| crystal | symmetry | case | functional | surface energy [J/m²] |
|---|---|---|---|---|
| TiTa2WN4 | P3m1 | (11-20) surface, 5.8 Å film | PBEsol | 3.11 |